Calculated properties

orthorhombic WTaHf₃C₅ (Imm2) | RPBE (remark: doubtful: it includes the strain energy of another functional's geometry) | Ta₄WC₅–Hf₄WC₅ mixing energy (Immm endmembers as reference): -8.249 meV per atom